{"formula": "rhombohedral Sr4Te3", "sg": "No. 166", "case": "at a pressure of 1.5 GPa", "xc": "r2SCAN+rVV10", "calculated energy gap [eV]": 0.0}
{"formula": "Mo2N", "sg": "Pmmn", "xc": "LDA", "calculated energy gap [eV]": 0.0, "expt.": "Mo2N (phase not stated): band gap 0 eV (a metal, no gap)"}
{"formula": "Cd2Fe3Si", "sg": "R-3m", "case": "+1.6% biaxial strain in the (0001) plane", "xc": "mBEEF", "calculated energy gap [eV]": 0.0}
{"formula": "delafossite CuAlO2", "sg": "R-3m", "case": "+3% biaxial strain in the (10-10) plane", "xc": "HISS", "calculated energy gap [eV]": 4.0}
{"formula": "orthorhombic Ta2Ru2CN3", "sg": "No. 25", "xc": "OFR2", "calculated energy gap [eV]": 0.0}
{"formula": "tetragonal BeZnSn2As4", "sg": "No. 82", "xc": "rSCAN", "calculated energy gap [eV]": 0.8}
{"formula": "orthorhombic TiMo2TaSi4", "sg": "No. 25", "case": "uniaxially strained by -3% along [010]", "xc": "HISS", "calculated energy gap [eV]": 0.0}
{"formula": "tetragonal Ti3GeO8", "sg": "No. 115", "xc": "RS-DDH", "calculated energy gap [eV]": 6.9}